DFT results

tetragonal CuAu2AsSe4 (space group I-42m, No. 121); MACE-MPA-0 (machine-learned potential); lowest optical phonon at the zone centre (negative if imaginary) 21.68 cm⁻¹
Ga5PBi3Sb (space group R3m); r2SCAN; lowest optical phonon at the zone centre (negative if imaginary) 27.00 cm⁻¹
rhombohedral AlB4N4P (space group R3m, No. 160); r2SCAN; lowest optical phonon at the zone centre (negative if imaginary) 170.9 cm⁻¹
monoclinic Ta6O (space group C2/m, No. 12), +2.4% biaxial strain in the (001) plane, other dimensions held; PBEsol; lowest optical phonon at the zone centre (negative if imaginary) 93.29 cm⁻¹
rhombohedral Y2CBr2 (space group R-3m, No. 166), +3.6% shear strain between [11-20] and [0001]; HSE06+D3; lowest optical phonon at the zone centre (negative if imaginary) 77.01 cm⁻¹
orthorhombic Pt2InZn (space group Pmmm, No. 47); HSE06; lowest optical phonon at the zone centre (negative if imaginary) 70.38 cm⁻¹
BaRuAs (space group P4/nmm), +2% biaxial strain in the (001) plane; PBEsol; lowest optical phonon at the zone centre (negative if imaginary) 65.02 cm⁻¹
cubic TiNH (space group F-43m, No. 216); HSE03; lowest optical phonon at the zone centre (negative if imaginary) 192.8 cm⁻¹